DFT results

## reduced-density amorphous InGaZnO₄ (ρ = 4.75 g cm⁻³), In atom (bonded to 4 O; 3.61 Å from the defect) at interstitial H (charge -1; as H on metal; nearest metals Ga at 1.7 Å, Zn at 1.7 Å, Zn at 3.4 Å, In at 3.6 Å and Zn at 3.6 Å)
r2SCAN meta-GGA results
remark: not checked against measurements; a learned potential made the glass; usually not the lowest form at this charge; without the cell's charged background, about 0.2 eV higher per unit of positive charge; with the core hole its sign may differ
initial-state In 1s binding-energy shift (relative to its element's mean in the defect-free film): 0.39 eV
initial-state In 1s binding-energy shift (relative to the same atom without the defect): -0.05 eV

## amorphous 3:1:2 indium-gallium-zinc oxide, In atom (bonded to 6 O; 3.22 Å from the defect) at an O vacancy holding one H (charge -1; as H on metal; the missing O was bonded to 3 In and 1 Zn; nearest metals In at 1.7 Å, In at 2.1 Å, In at 2.5 Å, In at 2.7 Å and Zn at 3.7 Å)
r2SCAN meta-GGA results
remark: not checked against measurements; a learned potential made the glass; it may ionize in a larger cell; metals trap two of the electrons, and in HSE06 such forms are almost never as stable as charge +1; without the cell's charged background, about 0.2 eV higher per unit of positive charge; with the core hole its sign may differ
initial-state In 1s binding-energy shift (relative to its element's mean in the defect-free film): -0.53 eV
initial-state In 1s binding-energy shift (relative to the same atom without the defect): -0.17 eV

## amorphous In-Ga oxide (In:Ga = 3:1), In atom (bonded to 5 O; to 6 O without the defect; 2.41 Å from the defect) at an O vacancy (charge +2; the missing O was bonded to 3 In and 1 Ga; nearest metals In at 2.4 Å, In at 2.4 Å, In at 2.7 Å, Ga at 3.0 Å and Ga at 3.5 Å)
r2SCAN meta-GGA results
remark: not checked against measurements; a learned potential made the glass; includes a lasting rearrangement of the glass; without the cell's charged background, about 0.2 eV higher per unit of positive charge; with the core hole its sign may differ
initial-state In 1s binding-energy shift (relative to its element's mean in the defect-free film): 0.14 eV
initial-state In 1s binding-energy shift (relative to the same atom without the defect): -0.14 eV

## amorphous 10:1:1 indium-gallium-zinc oxide, In atom (with a share of the trapped electrons; neighbours O at 2.07, 2.11 and 2.13 Å; nearest metal In at 3.17 Å; 3.86 Å from the defect) at an O vacancy holding one H (charge -1; as H on metal; the missing O was bonded to 3 In; nearest metals In at 2.1 Å, In at 2.1 Å, In at 3.1 Å, In at 3.6 Å and Ga at 3.7 Å)
r2SCAN meta-GGA results
remark: not checked against measurements; a learned potential made the glass; it may ionize in a larger cell; metals trap two of the electrons, and in HSE06 such forms are almost never as stable as charge +1; includes a lasting rearrangement of the glass; without the cell's charged background, about 0.2 eV higher per unit of positive charge; with the core hole its sign may differ
initial-state In 1s binding-energy shift (relative to its element's mean in the defect-free film): 0.39 eV
initial-state In 1s binding-energy shift (relative to the same atom without the defect): 0.28 eV